Computed values

A neutral Mg vacancy defect (VMg) (next to 10 Mg and 2 Nb) in hexagonal BiNbMg$_{14}$ (space group P$\bar{6}$m2) (48-site supercell, all Δμ = 0 relative to the elemental phases) was studied in DFT-PBEsol, where its energy of formation equals 1.3 eV.